Computed values

PdNiAgIn$_{2}$ in P3m1, -0.75% biaxial strain in the (0001) plane
functional: GGA-PBEsol
atomic volume: 17.6 Å3/atom

TiWO$_{5}$ in Pmn2$_{1}$
functional: GGA-PBE
atomic volume: 13.5 Å3/atom

BaSr2Ti3O9 in P4/mmm, -0.8% biaxial strain in the (001) plane
functional: rigid-ion Morse (force field)
atomic volume: 12.2 Å3/atom

wurtzite GaSb in P6$_{3}$mc
functional: PET-OMat-S (machine-learned potential)
atomic volume: 30.0 Å3/atom